{"formula": "α-alumina", "sg": "R-3c", "case": "yttrium–hafnium defect pair (YAl–HfAl), most stable geometry for each charge state", "xc": "DD-r2SCAN", "remark": "not checked against measurements", "ΔV_rel (q = -1, EF = EV) [Å³]": 28.4, "ΔV_rel (q = -1, EF = EC) [Å³]": 20.4, "formation energy shift per percent of tensile biaxial (001) strain, q = -1, at EF = EV [meV/%]": -856, "dE_f/dε for uniaxial stress ∥ [100] (ε > 0 in tension, q = -1, EF = E_VBM, min. over orientations) [meV/%]": -346, "max. dE_f/dε over orientations (uniaxial stress ∥ [100], tensile ε > 0, q = -1, EF = E_VBM) [meV/%]": -267}
{"formula": "rock-salt magnesium oxide", "case": "hydrogen–gallium defect pair (Hᵢ–Ga_{Mg}), most stable geometry for each charge state", "xc": "DFT-HSE06", "remark": "not checked against measurements", "ΔV_rel (q = -2, EF = EV) [Å³]": 26.2, "ΔV_rel (q = -2, EF = EC) [Å³]": 5.6, "formation energy shift per percent of tensile biaxial (001) strain, q = -2, at EF = EV [meV/%]": -372, "dE_f/dε for uniaxial stress ∥ [110] (ε > 0 in tension, q = -2, EF = E_VBM, min. over orientations) [meV/%]": -178, "max. dE_f/dε over orientations (uniaxial stress ∥ [110], tensile ε > 0, q = -2, EF = E_VBM) [meV/%]": -177}
{"formula": "cubic yttrium oxide", "case": "vacancy–magnesium defect pair (VY–MgY), in the energetically most favorable arrangement on its migration route", "xc": "DFT-HSE06", "remark": "the pair may not be bound; a rival form or path lies close; not checked against measurements", "ΔV_rel (q = -4, EF = EV) [Å³]": 11.0, "ΔV_rel (q = -4, EF = EC) [Å³]": -7.5}
{"formula": "monoclinic HfO2", "sg": "P21/c", "case": "Al on Hf's site next to Al on Hf's site, in its lowest form at each charge", "xc": "DFT-HSE06", "remark": "not checked against measurements", "ΔV_rel (q = -2, EF = EV) [Å³]": -5.9, "ΔV_rel (q = -2, EF = EC) [Å³]": -6.0, "formation energy shift per percent of tensile biaxial (001) strain, q = -2, at EF = EV [meV/%]": 221, "∂E_form/∂ε for [100] uniaxial loading with free lateral relaxation, tensile strain positive, charge -2, Fermi energy at the VBM [meV/%]": -19}
{"formula": "zinc-blende ZnS", "sg": "F-43m", "case": "ruthenium at an interstitial site (Ruᵢ), in the energetically most favorable arrangement on its migration route", "xc": "DFT-PBEsol", "remark": "not checked against measurements", "relaxation volume in charge state 0 [Å³]": 10.7}
{"formula": "wurtzite GaN", "sg": "P63mc", "case": "Ca on Ga's site next to Cd on Ga's site, in its lowest form at each charge", "xc": "HSEsol", "remark": "the spin is unsure; not checked against measurements", "relaxation volume in charge state 0 [Å³]": 18.8, "rate of change of formation energy with (001) in-plane biaxial tensile strain at charge 0 [meV/%]": -452, "dE_f/dε (uniaxial stress ∥ [100], tensile ε > 0, q = 0) [meV/%]": -151}
{"formula": "BN", "sg": "F-43m", "case": "C on N's site next to S on N's site, in its lowest form at each charge", "xc": "DD-r2SCAN", "remark": "not checked against measurements", "relaxation volume in charge state 0 [Å³]": 10.9, "min. slope of formation energy vs. (001) biaxial tensile strain across orientational variants of the defect, charge 0 [meV/%]": -440, "max. slope of formation energy vs. (001) biaxial tensile strain across orientational variants of the defect, charge 0 [meV/%]": -438, "strain derivative of the defect formation energy for uniaxial stress along [110] (tensile strain positive), charge state 0, minimum over defect orientations [meV/%]": -226, "maximum ∂E_form/∂ε over orientations, uniaxial tension along [110] with lateral relaxation, charge state 0 [meV/%]": -216}
{"formula": "diamond cubic Si", "sg": "Fd-3m", "case": "Zn on Si's site next to interstitial Fe, in its lowest form at each charge", "xc": "DFT-HSE06", "ΔV_rel (q = -1, EF = EV) [Å³]": 6.2, "ΔV_rel (q = -1, EF = EC) [Å³]": 9.1, "formation energy shift per percent of tensile biaxial (001) strain, q = -1, at EF = EV [meV/%]": -48, "dE_f/dε for uniaxial stress ∥ [110] (ε > 0 in tension, q = -1, EF = E_VBM, min. over orientations) [meV/%]": -31, "max. dE_f/dε over orientations (uniaxial stress ∥ [110], tensile ε > 0, q = -1, EF = E_VBM) [meV/%]": -13}
{"formula": "zinc-blende GaAs", "sg": "F-43m", "case": "interstitial Rh, in its lowest form at each charge", "xc": "DFT-HSE06", "ΔV_rel (q = -1, EF = EV) [Å³]": 10.7, "ΔV_rel (q = -1, EF = EC) [Å³]": -8.1, "formation energy shift per percent of tensile biaxial (001) strain, q = -1, at EF = EV [meV/%]": -55, "dE_f/dε for uniaxial stress ∥ [110] (ε > 0 in tension, q = -1, EF = E_VBM, min. over orientations) [meV/%]": -30, "max. dE_f/dε over orientations (uniaxial stress ∥ [110], tensile ε > 0, q = -1, EF = E_VBM) [meV/%]": -24}
{"formula": "diamond-cubic Ge", "sg": "Fd-3m", "case": "Fe on Ge's site, in its lowest form at each charge", "xc": "DFT-HSE06", "remark": "the spin is unsure", "ΔV_rel (q = -1, EF = EV) [Å³]": 2.1, "ΔV_rel (q = -1, EF = EC) [Å³]": -6.0, "formation energy shift per percent of tensile biaxial (001) strain, q = -1, at EF = EV [meV/%]": -12, "∂E_form/∂ε for [110] uniaxial loading with free lateral relaxation, tensile strain positive, charge -1, Fermi energy at the VBM [meV/%]": -6}
{"formula": "rutile tin dioxide", "sg": "P4₂/mnm", "case": "gold dopant on a tin site (AuSn), most stable geometry for each charge state", "xc": "DD-r2SCAN", "remark": "the spin is unsure; not checked against measurements", "ΔV_rel (q = -1, EF = EV) [Å³]": 5.2, "ΔV_rel (q = -1, EF = EC) [Å³]": -3.4}
{"formula": "monoclinic zirconia", "case": "germanium–gallium defect pair (GeZr–GaZr), most stable geometry for each charge state", "xc": "DD-r2SCAN", "remark": "not checked against measurements", "ΔV_rel (q = -1, EF = EV) [Å³]": -2.7, "ΔV_rel (q = -1, EF = EC) [Å³]": -3.0, "formation energy shift per percent of tensile biaxial (001) strain, q = -1, at EF = EV [meV/%]": 275, "∂E_form/∂ε for [100] uniaxial loading with free lateral relaxation, tensile strain positive, charge -1, Fermi energy at the VBM [meV/%]": -1}
{"formula": "wurtzite AlN", "sg": "P63mc", "case": "Li on Al's site next to Si on Al's site, in its lowest form at each charge", "xc": "DFT-r2SCAN", "remark": "the spin is unsure; not checked against measurements", "ΔV_rel (q = +1, EF = EV) [Å³]": 0.6, "ΔV_rel (q = +1, EF = EC) [Å³]": 7.3, "formation energy shift per percent of tensile biaxial (001) strain, q = +1, at EF = EV [meV/%]": 51, "dE_f/dε for uniaxial stress ∥ [100] (ε > 0 in tension, q = +1, EF = E_VBM, min. over orientations) [meV/%]": 5, "max. dE_f/dε over orientations (uniaxial stress ∥ [100], tensile ε > 0, q = +1, EF = E_VBM) [meV/%]": 45}
{"formula": "zinc-blende indium phosphide", "sg": "F-43m", "case": "gold dopant on an indium site (AuIn), most stable geometry for each charge state", "xc": "DFT-HSE06", "remark": "the spin is unsure", "relaxation volume in charge state 0 [Å³]": -7.8, "min. slope of formation energy vs. (001) biaxial tensile strain across orientational variants of the defect, charge 0 [meV/%]": -5, "max. slope of formation energy vs. (001) biaxial tensile strain across orientational variants of the defect, charge 0 [meV/%]": 49, "strain derivative of the defect formation energy for uniaxial stress along [110] (tensile strain positive), charge state 0, minimum over defect orientations [meV/%]": -34, "maximum ∂E_form/∂ε over orientations, uniaxial tension along [110] with lateral relaxation, charge state 0 [meV/%]": 30}
{"formula": "zincite (zinc oxide)", "case": "tantalum dopant on a zinc site (TaZn), most stable geometry for each charge state", "xc": "DFT-HSE06", "remark": "not checked against measurements", "ΔV_rel (q = +3, EF = EV) [Å³]": 19.3, "ΔV_rel (q = +3, EF = EC) [Å³]": 27.0, "formation energy shift per percent of tensile biaxial (001) strain, q = +3, at EF = EV [meV/%]": -277, "∂E_form/∂ε for [100] uniaxial loading with free lateral relaxation, tensile strain positive, charge +3, Fermi energy at the VBM [meV/%]": -78}
{"formula": "zirconium disilicide", "sg": "Cmcm", "case": "interstitial sulfur diffusion, ground state S on an Si site with that Si atom ejected, highest saddle for diffusion in the (010) plane, S coordinated by 4 Si and 3 Zr, host Si relaxed off lattice sites", "xc": "DFT-r2SCAN", "remark": "rough, from a coarse k-mesh", "relaxation volume [Å³]": 21.2}